DFT results

Sr3Hg2 in P4/mbm, (100) surface, 9.1 Å film by r2SCAN+SOC (remark: doubtful: it includes the strain energy of another functional's geometry) => surface energy per unit area 0.5 J m-2
NbCrN in P4/nmm, (100) surface, 7.5 Å film by r2SCAN meta-GGA (remark: doubtful: it includes the strain energy of another functional's geometry) => surface energy per unit area 2.9 J m-2